Calculated properties

r2SCAN+rVV10 with HSE06 band edges predicts that the Cd(0001)/1L GeS junction (remark: this method failed a lab check: a barrier's change between two contacts, against spectra) has an electron barrier of 0.741 eV and a hole barrier of 1.659 eV.
HSE06 with spin–orbit coupling predicts that the junction between Zn0.9375Cd0.0625S0.5625Se0.4375 and Ge (substrate: Ge(110)) (remark: this method failed a lab check: barrier for electrons) has an electron barrier from the first layer into the second of 0.040 eV.
r2SCAN+rVV10 predicts that AgCl(100) [Fm-3m] grown on GeTe(100) [Fm-3m] has a work of separation of 0.49 J/m², a shortest distance across of 2.89 Å and an interface dipole of 0.46 eV.
r2SCAN+rVV10 with HSE06 band edges predicts that Pnma GdScO3(001) on Pm-3m KZnF3(110) (remark: 4f levels left out) has a valence offset (film less substrate) of 2.10 eV and a conduction offset (film less substrate) of 2.00 eV.
r2SCAN gives the LaTc/Al2O3 interface (remark: a learned potential made the glass) a work function of the parted electrode of 2.609 eV and a unrelaxed work of separation of 2.174 J/m².
r2SCAN+rVV10 with HSE06 band edges gives CdSiAs2(101) [I-42d] deposited on ZnGeAs2(101) [I-42d], coincidence cell 2 (remark: not checked against measurements) a valence offset (film less substrate) of -0.28 eV and a conduction offset (film less substrate) of 0.15 eV.
r2SCAN+rVV10 predicts that Ga(111) [Cmce] grown on WS2(0001) [P63/mmc] has a shortest distance across of 2.81 Å and an interface dipole of -0.05 eV.
r2SCAN with HSE06 band edges gives HfN on AlGaN2(10-10) (remark: this method failed its lab check) an electron barrier of 1.11 eV and a hole barrier of 3.08 eV.